{"formula": "(100)-oriented W3Mo surface", "sg": "I4/mmm, No. 139", "case": "4.5 Å film", "xc": "HSE12s", "workfunction [eV]": 4.70}
{"formula": "(101)-oriented Sr4CaZn surface", "sg": "P4/mmm, No. 123", "case": "11.5 Å film", "xc": "HSE06", "workfunction [eV]": 2.56}
{"formula": "(311)-oriented L1₂-ordered Pt3Ag surface", "case": "3.6 Å film", "xc": "optB88-vdW", "workfunction [eV]": 5.06}
{"formula": "(10-10)-oriented ScHfP2 surface", "sg": "R-3m, No. 166", "case": "10.6 Å film", "xc": "r2SCAN", "workfunction [eV]": 4.11}
{"formula": "VPd3", "case": "slab cut parallel to the (111) plane, about 11 Å thick", "xc": "r2SCAN", "remark": "doubtful", "workfunction [eV]": 4.63}
{"formula": "(100)-oriented YbGa2Al2 surface", "sg": "I4/mmm, No. 139", "case": "8.3 Å film", "xc": "r2SCAN+SOC", "workfunction [eV]": 4.25}
{"formula": "(100)-oriented TiNiGeSi surface", "sg": "Pmn21, No. 31", "case": "7.7 Å film", "xc": "MS1", "workfunction [eV]": 4.27}
{"formula": "(110)-oriented Heusler Co2MnGa surface", "case": "8.0 Å film", "xc": "vdW-DF-cx", "workfunction [eV]": 4.55}
{"formula": "(100)-oriented Zr2Co2Au surface", "sg": "P4/mbm, No. 127", "case": "3.4 Å film", "xc": "r2SCAN+rVV10", "workfunction [eV]": 3.94}
{"formula": "(100)-oriented SnTe3 surface", "sg": "P4/nmm, No. 129", "case": "8.8 Å film", "xc": "PBEsol+D3", "remark": "doubtful: the cells may differ in a second way, such as a distortion that only some of them made, so their differences needn't come from the stated change", "workfunction [eV]": 4.36}
{"formula": "RhPt2Ga2", "sg": "P-3m1", "case": "(10-10) surface, 10.7 Å film", "xc": "r2SCAN+SOC", "workfunction [eV]": 4.68}
{"formula": "AuAgIn", "sg": "I4mm", "case": "(110) surface, 6.7 Å film", "xc": "r2SCAN", "workfunction [eV]": 4.30}
{"formula": "(11-20)-oriented InVSe2 surface", "sg": "P-6m2, No. 187", "case": "6.6 Å film", "xc": "PBEsol", "workfunction [eV]": 4.60}
{"formula": "VRhNiZn", "sg": "P4mm", "case": "(110) surface, 7.7 Å film", "xc": "SCAN+rVV10", "workfunction [eV]": 4.96}
{"formula": "(100)-oriented Zr2TaGe2 surface", "sg": "P4/mbm, No. 127", "case": "3.5 Å film", "xc": "r2SCAN", "workfunction [eV]": 3.95}
{"formula": "(0001)-oriented Ti3Mo2 surface", "sg": "R-3m, No. 166", "case": "9.1 Å film", "xc": "PBEsol", "workfunction [eV]": 3.76}
{"formula": "(10-11)-oriented Pt4Cu surface", "sg": "R-3m, No. 166", "case": "4.7 Å film", "xc": "PBEsol", "remark": "doubtful: the cells may differ in a second way, such as a distortion that only some of them made, so their differences needn't come from the stated change", "workfunction [eV]": 5.79}
{"formula": "Pd2AuBi", "case": "(110) film, about 9 Å thick", "xc": "HSE06", "workfunction [eV]": 4.64}
{"formula": "(101)-oriented InGa2Te4 surface", "sg": "I-42m, No. 121", "case": "16.3 Å film", "xc": "r2SCAN+SOC", "workfunction [eV]": 5.18}
{"formula": "(311)-oriented RuRh3 surface", "sg": "Pm-3m, No. 221", "case": "9.1 Å film", "xc": "HSE06", "workfunction [eV]": 4.83}
{"formula": "Ag2Cu3Al", "case": "slab cut parallel to the (001) plane, about 13 Å thick (on the ordered crystal's own axes), with Ni for the outermost Ag", "xc": "HSE06", "workfunction [eV]": 4.51}
{"formula": "TaIr3", "sg": "R-3m", "case": "(0001) surface, 11.1 Å film", "xc": "r2SCAN", "workfunction [eV]": 5.44}
{"formula": "(10-10)-oriented Zr2VCo3 surface", "sg": "P63/mmc, No. 194", "case": "13.0 Å film", "xc": "vdW-DF3-opt1", "workfunction [eV]": 3.83}
{"formula": "La2AgAs", "sg": "Cmcm", "case": "(110) surface, 8.0 Å film", "xc": "r2SCAN", "workfunction [eV]": 2.66}